First-principles data

With ωB97M-V//ωB97X-D3(BJ), we obtain for gaseous Co(NH2NH)(EtCp) an energy of the quartet relative to the doublet of 16.7 kJ/mol.